DFT results

According to hybrid DFT (HSE06), Ca$_{3}$Zn$_{2}$Ga (P4/mmm) (+1% biaxial strain in the (100) plane, other dimensions held) has a density of states N(E) averaged over approximately E$_{F}$ ± 0.2 eV of 0.499 states/eV per atom, a strain energy E$_{s}$ of 1.199 meV per atom and a mean in-plane stress σ$_{∥}$ (positive = tensile) of 0.746 GPa.